[r2SCAN on HSE06 geometries] magnesium oxide, Sc–vacancy defect pair (Sc_Mg–V_Mg), +1 charge state, total spin 1, close to C2v (remark: HSE06, which gave the structure, may spread the hole too far): net spin on all the Mg atoms = -0.04 electrons, net spin on all the O atoms = 2.04 electrons, net spin on all the Sc atoms = 0.00 electrons